r2SCAN+rVV10 predicts that a pseudomorphic Ta film on the bare cubic TaN(100) surface (remark: this method missed its lab check on wetting; depends on the slab's thickness, as the crystal is unstable; a soft, vacancy-free slab, unlike the real crystal; the slab's layers can slide, which moves energies by 0.2 eV) has an energy per atom to add monolayer 1 from the unstrained bulk metal (negative if it wets) of 0.65 eV, an energy per atom to add monolayer 2 from the unstrained bulk metal of -0.17 eV, a change in surface energy from the first monolayer, against the bulk metal of 1.08 J/m² and a binding energy per atom of the first monolayer against free atoms (positive if bound) of 7.66 eV.
DFT-PBEsol gives a pseudomorphic Mo overlayer on Fe(100) (remark: the same calculation in r2SCAN+rVV10 missed its lab check on wetting) an energy per atom to add monolayer 1 from the unstrained bulk metal (negative if it wets) of 0.27 eV, a change in surface energy from the first monolayer, against the bulk metal of 0.55 J/m², a binding energy per atom of the first monolayer against free atoms (positive if bound) of 6.85 eV and an energy per atom to bury the first monolayer under the substrate's top layer of 0.14 eV.
DFT-PBEsol predicts that a pseudomorphic Cu overlayer on Ni(100) (remark: the same calculation in r2SCAN+rVV10 missed its lab check on wetting) has an energy per atom to add monolayer 1 from the unstrained bulk metal (negative if it wets) of -0.26 eV, an energy per atom to add monolayer 2 from the unstrained bulk metal of 0.01 eV, a change in surface energy from the first monolayer, against the bulk metal of -0.69 J/m², a binding energy per atom of the first monolayer against free atoms (positive if bound) of 4.33 eV and an energy per atom to bury the first monolayer under the substrate's top layer of 0.42 eV.
RPBE predicts that a pseudomorphic Ir overlayer on V(100) (remark: the same calculation in r2SCAN+rVV10 missed its lab check on wetting; the slab's magnetism may be an artefact) has an energy per atom to add monolayer 1 from the unstrained bulk metal (negative if it wets) of -1.11 eV, an energy per atom to add monolayer 2 from the unstrained bulk metal of 1.17 eV, an energy per atom to add monolayer 3 from the unstrained bulk metal of 0.07 eV, a change in surface energy from the first monolayer, against the bulk metal of -1.95 J/m², a binding energy per atom of the first monolayer against free atoms (positive if bound) of 7.64 eV and an energy per atom to bury the first monolayer under the substrate's top layer of 0.12 eV.
DFT-PBEsol predicts that pseudomorphic Pd on Ta(100) (remark: the same calculation in r2SCAN+rVV10 missed its lab check on wetting) has an energy per atom to add monolayer 1 from the unstrained bulk metal (negative if it wets) of -1.38 eV, an energy per atom to add monolayer 2 from the unstrained bulk metal of -0.27 eV, an energy per atom to add monolayer 3 from the unstrained bulk metal of 0.21 eV, a change in surface energy from the first monolayer, against the bulk metal of -2.05 J/m², a binding energy per atom of the first monolayer against free atoms (positive if bound) of 5.82 eV and an energy per atom to bury the first monolayer under the substrate's top layer of 1.63 eV.
r2SCAN+rVV10 gives pseudomorphic Pt on Fe(100) (remark: this method missed its lab check on wetting) an energy per atom to add monolayer 1 from the unstrained bulk metal (negative if it wets) of -0.80 eV, an energy per atom to add monolayer 2 from the unstrained bulk metal of 0.29 eV, a change in surface energy from the first monolayer, against the bulk metal of -1.57 J/m², a binding energy per atom of the first monolayer against free atoms (positive if bound) of 6.91 eV and an energy per atom to bury the first monolayer under the substrate's top layer of 0.26 eV.
RPBE predicts that pseudomorphic V on Pt(111) (remark: the same calculation in r2SCAN+rVV10 missed its lab check on wetting) has an energy per atom to add monolayer 1 from the unstrained bulk metal (negative if it wets) of 0.05 eV, an energy per atom to add monolayer 2 from the unstrained bulk metal of -0.19 eV, an energy per atom to add monolayer 3 from the unstrained bulk metal of 0.07 eV, a change in surface energy from the first monolayer, against the bulk metal of 0.12 J/m², a binding energy per atom of the first monolayer against free atoms (positive if bound) of 4.78 eV and an energy per atom to bury the first monolayer under the substrate's top layer of -1.48 eV.
rev-vdW-DF2 predicts that a gold film strained to the in-plane lattice constant of bare TaC(100) (remark: the same calculation in r2SCAN+rVV10 missed its lab check on wetting) has an energy per atom to add monolayer 1 from the unstrained bulk metal (negative if it wets) of 0.46 eV, an energy per atom to add monolayer 2 from the unstrained bulk metal of -0.11 eV, an energy per atom to add monolayer 3 from the unstrained bulk metal of -0.03 eV, a change in surface energy from the first monolayer, against the bulk metal of 0.74 J/m² and a binding energy per atom of the first monolayer against free atoms (positive if bound) of 2.91 eV.
rev-vdW-DF2 gives pseudomorphic Cu on monolayer h-BN (remark: the same calculation in r2SCAN+rVV10 missed its lab check on wetting) an energy per atom to add monolayer 1 from the unstrained bulk metal (negative if it wets) of 0.78 eV, an energy per atom to add monolayer 2 from the unstrained bulk metal of 0.17 eV, an energy per atom to add monolayer 3 from the unstrained bulk metal of 0.00 eV, a change in surface energy from the first monolayer, against the bulk metal of 2.30 J/m² and a binding energy per atom of the first monolayer against free atoms (positive if bound) of 2.81 eV.
RPBE gives a pseudomorphic W film on the bare cubic TaN(100) surface (remark: the same calculation in r2SCAN+rVV10 missed its lab check on wetting; depends on the slab's thickness, as the crystal is unstable; a soft, vacancy-free slab, unlike the real crystal; the slab's layers can slide, which moves energies by 0.2 eV) an energy per atom to add monolayer 1 from the unstrained bulk metal (negative if it wets) of 1.80 eV, a change in surface energy from the first monolayer, against the bulk metal of 3.00 J/m² and a binding energy per atom of the first monolayer against free atoms (positive if bound) of 5.86 eV.
DFT-PBEsol predicts that a pseudomorphic Ni overlayer on Pd(110) (remark: the same calculation in r2SCAN+rVV10 missed its lab check on wetting) has an energy per atom to add monolayer 1 from the unstrained bulk metal (negative if it wets) of 0.23 eV, an energy per atom to add monolayer 2 from the unstrained bulk metal of 0.56 eV, a change in surface energy from the first monolayer, against the bulk metal of 0.35 J/m², a binding energy per atom of the first monolayer against free atoms (positive if bound) of 5.23 eV and an energy per atom to bury the first monolayer under the substrate's top layer of 0.03 eV.
r2SCAN+rVV10 gives pseudomorphic Mo on Rh(100) (remark: this method missed its lab check on wetting) an energy per atom to add monolayer 1 from the unstrained bulk metal (negative if it wets) of 0.25 eV, an energy per atom to add monolayer 2 from the unstrained bulk metal of 0.04 eV, an energy per atom to add monolayer 3 from the unstrained bulk metal of 0.45 eV, a change in surface energy from the first monolayer, against the bulk metal of 0.57 J/m², a binding energy per atom of the first monolayer against free atoms (positive if bound) of 5.73 eV and an energy per atom to bury the first monolayer under the substrate's top layer of -0.94 eV.